DFT results

With r2SCAN with HSE06 band edges, we obtain for a film of VIr on InAs (001) (remark: this method failed its lab check) a Schottky barrier height for electrons of -0.39 eV and a Schottky barrier height for holes of 0.64 eV.
Calculations on Pm-3m VRh3(110) on F-43m HoNiSb(110) with r2SCAN+rVV10 with HSE06 band edges (remark: this method failed a lab check: a barrier's change between two metals on one substrate; 4f levels left out) yield a Schottky barrier height for electrons of 0.31 eV and a Schottky barrier height for holes of 0.11 eV.
With r2SCAN+rVV10 with HSE06 band edges, we obtain for a hexagonal WC (10-10) contact to monoclinic Y2SiO5 (10-1) (remark: this method failed a lab check: a barrier's change between two metals on one substrate) a Schottky barrier height for electrons of 3.30 eV and a Schottky barrier height for holes of 3.26 eV.
Calculations on an amorphous Ti0.6Tb0.4O1.8/4H-SiC gate stack with r2SCAN with hybrid band edges (remark: a learned potential made the glass; this method failed a lab check: barrier for electrons; 4f levels left out) yield an Ec(Ti0.6Tb0.4O1.8) - Ec(4H-SiC) of -0.163 eV.
With r2SCAN with HSE06 band edges, we obtain for a film of Zn on CdSe (10-10) (remark: this method failed a lab check: a barrier's change between two contacts on one III–V crystal; this method failed a lab check: a barrier's change between two nitrides or other such compounds on Si or Ge) a Schottky barrier height for electrons of -0.12 eV and a Schottky barrier height for holes of 1.53 eV.
With r2SCAN+rVV10 with HSE06 band edges, we obtain for the RhTe2/1L-PtTe2 junction (remark: this method failed a lab check: a barrier's change between two contacts, against spectra) a Schottky barrier height for electrons of 0.83 eV and a Schottky barrier height for holes of -0.179 eV.
Calculations on an amorphous Al2Sn2O7/1L-WSe2 gate stack with r2SCAN with hybrid band edges (remark: a learned potential made the glass; this method failed its lab check) yield an Ec(Al2Sn2O7) - Ec(WSe2) of -1.092 eV and an Ev(WSe2) - Ev(Al2Sn2O7) of 3.667 eV.
Calculations on LaIr2 on GaAs(001) with r2SCAN with HSE06 band edges (remark: this method failed its lab check) yield a Schottky barrier height for electrons of 0.40 eV and a Schottky barrier height for holes of 0.82 eV.
Calculations on a cubic Ir (110) contact to tetragonal Cu2S (102) with r2SCAN+rVV10 with HSE06 band edges (remark: this method failed a lab check: a barrier's change between two metals on one substrate) yield a Schottky barrier height for electrons of 0.60 eV and a Schottky barrier height for holes of 0.71 eV.
With r2SCAN+rVV10 with HSE06 band edges, we obtain for a D03 LaMg3 (111) contact to cubic RuTe2 (111) (remark: this method failed a lab check: a barrier's change between two metals on one substrate) a Schottky barrier height for electrons of -0.31 eV and a Schottky barrier height for holes of 1.02 eV.
With r2SCAN+rVV10 with HSE06 band edges, we obtain for a hexagonal Hf (10-10) contact to monoclinic MgWO4 (010) (remark: this method failed a lab check: a barrier's change between two metals on one substrate) a Schottky barrier height for electrons of 0.32 eV and a Schottky barrier height for holes of 4.49 eV.
Calculations on a film of ScIr2 on c-BN (110) with r2SCAN with HSE06 band edges (remark: this method failed its lab check) yield a Schottky barrier height for electrons of 2.42 eV and a Schottky barrier height for holes of 3.36 eV.
Calculations on a film of RhGe on GaN (000-1) with r2SCAN with HSE06 band edges (remark: this method failed its lab check) yield a Schottky barrier height for electrons of 1.13 eV and a Schottky barrier height for holes of 2.02 eV.
Calculations on an amorphous Nb2O5/Ge gate stack with r2SCAN with hybrid band edges (remark: a learned potential made the glass; this method failed its lab check) yield an Ec(Nb2O5) - Ec(Ge) of 1.00 eV and an Ev(Ge) - Ev(Nb2O5) of 3.65 eV.
Calculations on a film of Y5Si3 on AlP (001) with r2SCAN with HSE06 band edges (remark: this method failed its lab check) yield a Schottky barrier height for electrons of 0.36 eV and a Schottky barrier height for holes of 1.90 eV.
Calculations on a L12 TmIn3 (110) contact to orthorhombic CaSnO3 (100) with r2SCAN+rVV10 with HSE06 band edges (remark: this method failed a lab check: a barrier's change between two metals on one substrate; 4f levels left out) yield a Schottky barrier height for electrons of 0.08 eV and a Schottky barrier height for holes of 4.13 eV.
With r2SCAN with HSE06 band edges, we obtain for a film of VNi2 on β-Ga2O3 (010) (remark: this method failed its lab check) a Schottky barrier height for electrons of 0.40 eV and a Schottky barrier height for holes of 3.79 eV.
Calculations on Fm-3m NdTe(100) on 4H SiC(0001)A with r2SCAN+rVV10 with HSE06 band edges (remark: this method failed a lab check: a barrier's change between two metals on one substrate; 4f levels left out) yield a Schottky barrier height for electrons of 1.50 eV and a Schottky barrier height for holes of 1.65 eV.
Calculations on an orthorhombic Pd3S (001) contact to orthorhombic AlGaN2 (100) [wurtzite (11-20)] with r2SCAN+rVV10 with HSE06 band edges (remark: this method failed a lab check: a barrier's change between two metals on one substrate) yield a Schottky barrier height for electrons of 2.34 eV and a Schottky barrier height for holes of 2.04 eV.
With r2SCAN with HSE06 band edges, we obtain for a film of TiSi on Si (111), with segregated C (remark: this method failed its lab check) a Schottky barrier height for electrons of 0.43 eV and a Schottky barrier height for holes of 0.69 eV.
With r2SCAN+rVV10 with HSE06 band edges, we obtain for Sn (100) bonded to PbF2 (111) (fluorite type) a Schottky barrier height for electrons of 1.85 eV.
Calculations on a film of AuCu3 on 4H-SiC (0001) with r2SCAN with HSE06 band edges (remark: this method failed its lab check) yield a Schottky barrier height for electrons of 1.67 eV and a Schottky barrier height for holes of 1.46 eV.
Calculations on an orthorhombic FeAl6 (100) contact to SiC (110) [F-43m] with r2SCAN+rVV10 with HSE06 band edges (remark: this method failed a lab check: a barrier's change between two metals on one substrate) yield a Schottky barrier height for electrons of 0.44 eV and a Schottky barrier height for holes of 1.79 eV.
With r2SCAN with HSE06 band edges, we obtain for HfRh on InAs(001) (remark: this method failed its lab check) a Schottky barrier height for electrons of -0.42 eV and a Schottky barrier height for holes of 0.67 eV.
Calculations on amorphous Zr0.9Si0.1O2 on GaN with r2SCAN with hybrid band edges (remark: a learned potential made the glass; this method failed a lab check: barrier for electrons) yield an Ec(Zr0.9Si0.1O2) - Ec(GaN) of 1.383 eV.
Calculations on a film of FeB4 on c-BN (110) with r2SCAN with HSE06 band edges (remark: this method failed its lab check) yield a Schottky barrier height for electrons of 2.93 eV and a Schottky barrier height for holes of 2.85 eV.
With r2SCAN+rVV10 with HSE06 band edges, we obtain for a GdFeO3-type SrRuO3 (010) contact to cubic SrTiO3 (100) (remark: this method failed a lab check: a barrier's change between two metals on one substrate) a Schottky barrier height for electrons of 1.00 eV and a Schottky barrier height for holes of 2.34 eV. When SrRuO3 on SrTiO3 is measured, the Schottky barrier for electrons is 1.35 eV ((001) face, 1.6e+17 carriers per cm³, 298 K, n-type, 0.01 wt% Nb-doped, capacitance-voltage).
With r2SCAN+rVV10 with HSE06 band edges, we obtain for Pnma IrSi(101) on Fm-3m ScN(100) (remark: this method failed a lab check: a barrier's change between two metals on one substrate) a Schottky barrier height for electrons of -0.10 eV and a Schottky barrier height for holes of 1.02 eV.
With r2SCAN with HSE06 band edges, we obtain for a film of In on 6H-SiC (0001) (remark: this method failed its lab check) a Schottky barrier height for electrons of 0.91 eV and a Schottky barrier height for holes of 2.00 eV. Experiment gives In on SiC (6H) a Schottky barrier for electrons of 0.84 eV (300 K, n-type, I-V).
Calculations on a full-Heusler Co2MnAl (110) contact to orthorhombic PtO2 (100) with r2SCAN+rVV10 with HSE06 band edges (remark: this method failed a lab check: a barrier's change between two metals on one substrate) yield a Schottky barrier height for electrons of 0.95 eV and a Schottky barrier height for holes of 1.17 eV.
Calculations on a film of TiPt8 on Ge (111) with r2SCAN with HSE06 band edges (remark: this method failed its lab check) yield a Schottky barrier height for electrons of 0.68 eV and a Schottky barrier height for holes of -0.03 eV.
Calculations on a film of YGa6 on diamond (001) with r2SCAN with HSE06 band edges (remark: this method failed its lab check) yield a Schottky barrier height for electrons of 4.78 eV and a Schottky barrier height for holes of 0.51 eV.